Simulation summary

Crystal & Symmetry & System & Theory & Remark & Result \\
\hline
hexagonal Ti$_{6}$BP$_{2}$ & P-62m, hexagonal & neutral point defect V$_{\mathrm{Ti}}$ (12-fold site), 27-atom cell, from the pure elements & DFT-r2SCAN & - & formation energy 3.56 eV \\
monoclinic Fe$_{2}$P$_{2}$O$_{7}$ & P2$_{1}$/c, monoclinic & neutral point defect V$_{\mathrm{O}}$ (site 1 of 4), 44-atom cell & r2SCAN0 & doubtful & calculated widest gap near the Fermi level 5.182 eV \\
orthorhombic ZrHfSi$_{2}$ & Pmc2$_{1}$, orthorhombic & - & LAK & - & density of states within about 0.4 eV of the Fermi level 0.258 states/eV per atom \\
trigonal ZnHgMg$_{2}$S$_{4}$ & P3m1, trigonal & - & DFT-PBEsol & - & bulk modulus 62 GPa \\
tetragonal Ti$_{2}$HfN$_{3}$ & P4/nmm, tetragonal & neutral point defect Ti$_{\mathrm{Hf}}$, 48-atom cell & DFT-HSE06 & - & density of states within about 0.4 eV of the Fermi level 0.320 states/eV per atom \\
Pt$_{5}$Cr & - & slab cut parallel to the (010) plane, about 12 Å thick & DFT-PBEsol & - & lattice constant a 3.854 Å; lattice constant b 3.896 Å; mean distance to the nearest neighbour 2.663 Å; height between the outermost atoms 9.506 Å \\
tetragonal RuPdSrGe$_{2}$ & I-4m2, tetragonal & neutral point defect V$_{\mathrm{Ge}}$, 25-atom cell, from the pure elements & DFT-r2SCAN & - & formation energy 2.74 eV \\
CsRbHg3Sn2S8 & P1 & - & DFT-r2SCAN & - & mean distance from Rb to its 9 nearest neighbours 3.755 Å \\